Calculated properties

## InBP2 (R3m, No. 160), biaxially strained by -1.2% in the (0001) plane
PBE results
density of states within about 0.2 eV of the Fermi level: 0.131 states/eV per atom

## VGeSi (F222), on the lattice of TiGeSi
MS2 results
density of states within about 0.2 eV of the Fermi level: 0.685 states/eV per atom